{"formula": "HfThN3", "sg": "Pbam, No. 55", "xc": "PBEsol", "mean linear thermal expansion at 300 K in the full quasi-harmonic approximation by PBEsol [10⁻⁶/K]": 5.1, "share of the other modes' expansion at 300 K that stiffening modes cancel, by PBEsol [%]": 0.0}
{"formula": "VTi4Si3", "sg": "I4/mcm, No. 140", "xc": "PBEsol, fully quasi-harmonic", "mean linear thermal expansion at 300 K in the full quasi-harmonic approximation by PBEsol [10⁻⁶/K]": 7.9}
{"formula": "Li4Br3Cl", "sg": "I-42m, No. 121", "xc": "PBEsol", "mean linear thermal expansion at 300 K in the full quasi-harmonic approximation by PBEsol [10⁻⁶/K]": 24.0, "share of the other modes' expansion at 300 K that stiffening modes cancel, by PBEsol [%]": 13}
{"formula": "AlLiO2", "sg": "I-42d, No. 122", "xc": "PBEsol, fully quasi-harmonic", "mean linear thermal expansion at 300 K in the full quasi-harmonic approximation by PBEsol [10⁻⁶/K]": 10.7, "experiment": "AlLiO2 (phase not stated): linear thermal expansion coefficient = 12.4 10⁻⁶/K (298 to 1273 K)"}
{"formula": "Pb5TlMg13", "sg": "P3m1, No. 156", "xc": "PBEsol", "mean linear thermal expansion at 300 K in the full quasi-harmonic approximation by PBEsol [10⁻⁶/K]": 26.6, "share of the other modes' expansion at 300 K that stiffening modes cancel, by PBEsol [%]": 0.0}
{"formula": "LiGeBO4", "sg": "I-4, No. 82", "xc": "PBEsol, fully quasi-harmonic", "mean linear thermal expansion at 300 K in the full quasi-harmonic approximation by PBEsol [10⁻⁶/K]": 8.2}
{"formula": "CaB2O4", "sg": "C2/c, No. 15", "xc": "PBEsol, fully quasi-harmonic", "mean linear thermal expansion at 300 K in the full quasi-harmonic approximation by PBEsol [10⁻⁶/K]": 11.9}
{"formula": "SnTiS3", "sg": "Pnma, No. 62", "xc": "PBEsol", "mean linear thermal expansion at 300 K in the full quasi-harmonic approximation by PBEsol [10⁻⁶/K]": 21.3, "share of the other modes' expansion at 300 K that stiffening modes cancel, by PBEsol [%]": 3}
{"formula": "Rh3CaB2", "sg": "P6/mmm, No. 191", "xc": "PBEsol, fully quasi-harmonic", "mean linear thermal expansion at 300 K in the full quasi-harmonic approximation by PBEsol [10⁻⁶/K]": 8.8}
{"formula": "half-Heusler TiPtGe", "sg": "F-43m", "xc": "PBEsol", "mean linear thermal expansion at 300 K in the full quasi-harmonic approximation by PBEsol [10⁻⁶/K]": 7.3, "share of the other modes' expansion at 300 K that stiffening modes cancel, by PBEsol [%]": 0.0}
{"formula": "NbCoBa2O6", "sg": "Fm-3m, No. 225", "xc": "PBEsol, fully quasi-harmonic", "mean linear thermal expansion at 300 K in the full quasi-harmonic approximation by PBEsol [10⁻⁶/K]": 9.6}
{"formula": "Bi2Ba4O", "sg": "I4mm, No. 107", "xc": "PBEsol", "mean linear thermal expansion at 300 K in the full quasi-harmonic approximation by PBEsol [10⁻⁶/K]": 15.4, "share of the positive part of the expansion at 300 K that modes with a negative Grüneisen parameter cancel, by PBEsol [%]": 3}
{"formula": "V3Ni12Rh8B6", "sg": "Fm-3m", "xc": "PBEsol", "mean linear thermal expansion at 300 K in the full quasi-harmonic approximation by PBEsol [10⁻⁶/K]": 8.1, "share of the other modes' expansion at 300 K that stiffening modes cancel, by PBEsol [%]": 0.0}
{"formula": "In4Pt2Y5", "sg": "Pbam, No. 55", "xc": "PBEsol, fully quasi-harmonic", "mean linear thermal expansion at 300 K in the full quasi-harmonic approximation by PBEsol [10⁻⁶/K]": 12.7}
{"formula": "Cd3LiRbS4", "sg": "R3m, No. 160", "xc": "PBEsol", "mean linear thermal expansion at 300 K in the full quasi-harmonic approximation by PBEsol [10⁻⁶/K]": 12.0, "share of the other modes' expansion at 300 K that stiffening modes cancel, by PBEsol [%]": 9}
{"formula": "wurtzite BeO", "sg": "P6_3mc, No. 186", "xc": "PBEsol, fully quasi-harmonic", "mean linear thermal expansion at 300 K in the full quasi-harmonic approximation by PBEsol [10⁻⁶/K]": 4.9, "experiment": "linear thermal expansion coefficient = 9 10⁻⁶/K (wurtzite, ceramic)"}